Calculated properties

compound	symmetry	theory	result
NaGaGeSi2As2	R3m	r²SCAN+rVV10	calculated direct band gap 0.26 eV
MgGa₂GeN₄	I4̄2m, #121	HSE	calculated direct band gap 3.45 eV; bandgap calculated with spin–orbit coupling (SOC) 3.44 eV; ρ_calc 5.27 g/cm^3; energy above the convex hull of competing phases 26 meV atom⁻¹